Calculated properties

| Compound | System | Theory | Remark | Result |
|---|---|---|---|---|
| C dangling-bond centre (C adatom, hollow site, three Si neighbours) near the SiO2 interface of polar-face 4H-SiC, model 3 | 0.5 Å into the amorphous SiO2 from interface 1, the Si face, (0001), of 4H-SiC against SiO2, total charge 0, reaction: C• + H2 → C-H + H | HISS | one path at one site in one model; the reactants have a lower arrangement; the same calculation in HSE06 missed its lab check | energy of the initial state with respect to the neutral dangling bond plus free H2 0.36 eV |
| reaction Ru(Me-amd)2(CO)2* → Ru(Me-amd)(CO)2* + Me-amd* on Ru(10-15) precovered with 10.6 B per nm² | 1.69 nm² cell, Me-amd: N,N'-dimethylacetamidinate | RPBE//rev-vdW-DF2 | the surface itself rearranges; a bond is so stretched that an adsorbate may be little more than its pieces; the search may have missed a lower arrangement of the layer; only an estimate, as no saddle converged | E_a from the adsorbed reactant 0.06 eV |